| formula | case | method | remark | result |
|---|---|---|---|---|
| a-InGaZnO₄ model prepared by cooling at 3 K/ps | In atom (neighbours O at 2.13, 2.16, 2.16, 2.17, 2.25 and 2.27 Å; nearest metal Zn at 3.00 Å; 2.47 Å from the defect) at interstitial H (charge +1; as a hydroxyl; nearest metals Zn at 2.3 Å, Ga at 2.4 Å, In at 2.5 Å, In at 2.8 Å and Zn at 3.0 Å) | r²SCAN | not checked against measurements; a learned potential made the glass; includes a lasting rearrangement of the glass; without the cell's charged background, about 0.2 eV higher per unit of positive charge; with the core hole its sign may differ | initial-state In 1s binding-energy shift (relative to its element's mean in the defect-free film) -0.17 eV; initial-state In 1s binding-energy shift (relative to the same atom without the defect) 0.17 eV |
| AlCl₂F on Al/Rh-terminated RhAl(110) | - | detailed balance with unit sticking on RPBE//rev-vdW-DF2 | the same calculation in rev-vdW-DF2 missed its lab check on binding energies; some starts fell apart, so it may be short-lived | log10 of the desorption rate constant in s⁻¹ (200 °C) 5.6; log10 of the desorption rate constant in s⁻¹ (300 °C) 7.6; log10 of the desorption rate constant in s⁻¹ (400 °C) 8.9 |
| gas-phase reaction HfCpCl3 + Si(NH2)(OSiH3)3 → Hf(NHSi(OSiH3)3)Cl3 + CpH | second reactant: a molecular model of an amino group on oxide; surface modeled: silicon oxynitride | transition-state theory with Eckart tunneling on ωB97M-V//ωB97X-D3(BJ) | not checked against measurements; another of the model's groups binds in the highest saddle, which may lie too low | log10 of the reaction probability per collision (100 °C, high-pressure limit) -20.2; log10 of the reaction probability per collision (200 °C, high-pressure limit) -17.9; log10 of the reaction probability per collision (300 °C, high-pressure limit) -16.4; log10 of the reaction probability per collision (400 °C, high-pressure limit) -15.3 |
| Cu₂O(100) surface bearing 5.6 bridging OH groups per nm², representing the native oxide of copper | reaction C4H10O3P* + H2O → BuPO3H2 + OH* at a full inhibitor layer of butylphosphonic acid (bound by BuPO3H2 + OH* → PC4H10O3* + H2O; 5.6 per nm²), 1.43 nm² cell | optB88-vdW//r2SCAN+rVV10 | r2SCAN+rVV10 missed its lab check on layers' densities and losses | reaction energy (from the separated reactants to the adsorbed products) 0.88 eV; reaction energy (from the separated reactants to the separated products) 1.27 eV; desorption energy of the gaseous product 0.39 eV |